DFT results

AlInP2(100) (P-4m2) [zincblende (110)]/Li3TaO4(001) (C2/c) stack / r2SCAN+rVV10 / work of separation W_sep: 0.978 J/m² / shortest film–substrate distance: 1.82 Å / interface dipole potential step ΔV: 1.69 eV
R-3m LiRhO2(0001) on Cmcm Ta3N5(001) / r2SCAN+rVV10 / work of separation W_sep: 2.09 J/m² / shortest film–substrate distance: 1.89 Å / interface dipole potential step ΔV: -2.48 eV
R-3m Bi(01-15) on Fm-3m Cu(100), fit 3 / r2SCAN+rVV10 / work of separation W_sep: 1.32 J/m² / shortest film–substrate distance: 2.60 Å / work function of Bi minus that of Cu: -0.638 eV
KMnF3(100) (Pm-3m)/AcOCl(001) (P4/nmm) stack / r2SCAN+rVV10 / work of separation W_sep: 0.465 J/m² / shortest film–substrate distance: 2.43 Å / interface dipole potential step ΔV: -1.61 eV
R-3m Ba3Nb2O8(0001) on Fm-3m Rb2O(111), fit 2 / r2SCAN+rVV10 / work of separation W_sep: 0.704 J/m² / shortest film–substrate distance: 2.48 Å / interface dipole potential step ΔV: 0.606 eV
La3TaO7(110) (Cmcm)/SnSb2Te4(0001) (R-3m) stack / r2SCAN+rVV10 / work of separation W_sep: 0.339 J/m² / shortest film–substrate distance: 2.54 Å / interface dipole potential step ΔV: -0.616 eV
C(0001) (P63/mmc)/Cs2PbCl6(111) (Fm-3m) stack / r2SCAN+rVV10 (remark: this method failed a lab check: work of separation) / work of separation W_sep: 0.307 J/m²
Im-3m Mo(110) on Pm-3m HoTl(110), fit 2 / r2SCAN+rVV10 / work of separation W_sep: 3.25 J/m² / shortest film–substrate distance: 2.90 Å / work function of Mo minus that of HoTl: 0.791 eV